First-principles data

AgAuIn4 (Amm2) / r²SCAN / electronic DOS in a window of about ±0.4 eV centered on the Fermi energy 0.329 states/eV per atom